Crystal  Case  Method  Remark  Transition level above valence band of 4H-SiC (+1/0) [eV]  Transition level above valence band of 4H-SiC (0/-1) [eV]
a Si vacancy near the interface of SiO2 on the polar faces of 4H-SiC (model 3)  3.2 Å into the 4H-SiC from interface 1, the Si face, (0001), of 4H-SiC against SiO2, at a site bonded to 4 C  HISS  one site in one model; the defect moves or rebonds away from this site; a broken-symmetry spin state; the same calculation in HSE06 missed its lab check  2.11  1.80